DFT results

ordered Ba0.5Sr0.25Ca0.25 (space group Cm, monoclinic), substitutional Hf impurity at the Ca site (HfCa), 1/9 substitution by MS-PBEl (remark: doubtful: a missing or small moment may come from starting with too little spin, or none) => density of states within about 0.4 eV of the Fermi level 1.456 states/eV per atom
ScVFe2 (space group P4/mmm), (110) surface, 6.2 Å film by PBEsol+SOC (remark: doubtful) => density of states within about 0.2 eV of the Fermi level 1.205 states/eV per atom, largest spin moment on one atom 1.661 μB, largest orbital moment on one atom, in size 0.071 μB
V5Ga3 (space group I-4m2, tetragonal) by PET-OMAD-S (machine-learned potential) => energy of formation -0.19 eV/atom
Ca2Pd2Si (space group Fdd2, orthorhombic), neutral antisite Pd on the Ca sublattice (PdCa), 30-atom supercell, referenced to the pure elements by r2SCAN => defect formation energy 1.17 eV
Sc4Ag2ZnGa (space group R-3m, rhombohedral), (11-20) slab, 7.1 Å thin film by SOGGA (remark: doubtful: it includes the strain energy of another functional's geometry) => surface energy 1.44 J/m2
La6Ru2Zn (space group C2/m, monoclinic) by PBEsol => elastic Debye temperature 164.7 K
Ba2Se3 (space group I4_1md, tetragonal), (110) slab, 10.7 Å thin film by PBEsol => surface energy 0.38 J/m2
NiAl6 (space group R-3, rhombohedral), neutral vacancy on the Al sublattice (VAl), 63-atom supercell, Ni-rich conditions by r2SCAN => defect formation energy 0.62 eV